* cubic NaBr (Fm-3m, cubic), at the lattice parameters of NaCl: PBEsol ε_s 4.9; vs experiment: unstrained NaBr (NaCl type, Fm-3m): static permittivity 6.4 (infrared reflectivity oscillator fit)
* trigonal GeBi4Te7 (P-3m1, trigonal), under 4 GPa pressure: r2SCAN hole effective mass (harmonic mean over directions) 0.030 m0
* monoclinic Sn3ZnO4 (C2/m, monoclinic): rev-vdW-DF2 formation energy per atom -1.27 eV per atom
* HgNiCl4, atomically thin sheet: HSE06 net magnetic moment μ 0.33 Bohr magnetons per atom
* trigonal Hf2V (P-3m1, trigonal), +2% biaxial (0001) strain at constant perpendicular cell length: SevenNet-0 (machine-learned potential) (remark: doubtful: it relaxed to a cell whose proportions differ from the given one's by over 8%) elastic strain energy 11.76 meV atom⁻¹, mean in-plane stress (negative in compression) 4.616 GPa
* 4H-Ge, [1-100], [0001] shear strain component = +3.38%: PBEsol min. optical phonon freq. at Γ (imag. as negative) 46.54 1/cm
* trigonal NbTi2W3N6 (P3m1, trigonal): MACE-MPA-0 (machine-learned potential) V/N 10.1 Å³/atom
* cubic SrHF (F-43m, cubic): PBE (remark: doubtful) min. optical phonon freq. at Γ (imag. as negative) 201.9 1/cm
* orthorhombic ordered Sn0.5Ge0.5O2 (Pmn21, orthorhombic): MS2 (remark: doubtful: it includes the strain energy of another functional's geometry) formation energy per atom -1.82 eV per atom
* trigonal In5GaSe5S (P3m1, trigonal), uniaxial strain ε = -1.5% along [1-100]: PBEsol+D3 elastic strain energy 1.282 meV atom⁻¹, uniaxial tensile stress (negative in compression) -0.921 GPa
* orthorhombic TaWAs2 (Pmm2, orthorhombic), uniaxial strain ε = -1% along [001]: LDA D(E) averaged from about 0.2 eV below to about 0.2 eV above E_F 0.391 states/eV per atom, average band velocity magnitude at E_F 4.720 10⁵ m/s
* tetragonal ordered Mg0.75Zn0.25O (P4/mmm, tetragonal): PBE (remark: doubtful: it includes the strain energy of another functional's geometry) formation energy per atom -2.33 eV per atom
* monoclinic Ge6SeTe5 (Cm, monoclinic): LDA min. optical phonon freq. at Γ (imag. as negative) 40.30 1/cm
* WMo (R-3m): PBE D(E) averaged from about 0.2 eV below to about 0.2 eV above E_F 0.772 states/eV per atom
* orthorhombic Nb3MoN4 (Pmm2, orthorhombic), uniaxial strain ε = +4.5% along [010]: PET-OMat-S (machine-learned potential) V/N 11.1 Å³/atom
* SnTiSe3Te, atomically thin sheet: PBEsol average nearest-neighbour interatomic distance 2.610 Å, vertical distance between the top and bottom atoms 3.426 Å, unit cell dimension a 3.586 Å, b lattice parameter 6.765 Å, average nearest-neighbor distance at the 6-coordinate Sn site 2.799 Å
* B1 YN, uniaxial [110] strain of +1.6%, laterally clamped: PET-OMat-S+D3(BJ) (machine-learned potential) (remark: without LO-TO splitting) highest optical phonon frequency at Γ 200 1/cm
* cubic Ni (Fm-3m, cubic): PBE net magnetic moment μ 0.61 Bohr magnetons per atom; vs experiment: saturation moment per atom 0.6 μB (fcc)
* hexagonal Zr3RhCo2Tl3 (P-62c, hexagonal): PBE maximum atom-resolved spin moment 0.000 Bohr magnetons
* monoclinic ordered Sn0.5Ge0.5 (C2/m, monoclinic): PBE bulk modulus B 55 GPa
* orthorhombic WMoC (Pnc2, orthorhombic), uniaxial strain ε = +3% along [100]: PBEsol D(E) averaged from about 0.4 eV below to about 0.4 eV above E_F 0.516 states/eV per atom, elastic strain energy 13.19 meV atom⁻¹, uniaxial tensile stress (negative in compression) 11.61 GPa
* rhombohedral LuGa2AlO6 (R3, rhombohedral): PBEsol crystal density 7.175 g/cm³, average nearest-neighbour interatomic distance 1.932 Å, unit cell dimension a 5.081 Å, c 13.58 Å, average nearest-neighbor distance at the 6-coordinate Lu site 2.203 Å
* hexagonal CuS (P63mc, hexagonal): AM05 D(E) averaged from about 0.4 eV below to about 0.4 eV above E_F 0.748 states/eV per atom
* rock-salt MgO, biaxially strained by +2.4% in the (001) plane: rigid-ion Morse (force field) elastic strain energy 9.999 meV atom⁻¹, mean in-plane stress (negative in compression) 6.582 GPa